Simulation summary

formula, symmetry, method, mean imaginary part of the interband dielectric function from 800 to 2500 nm
WMo₃B₄, "Imm2, orthorhombic", r2SCAN, 53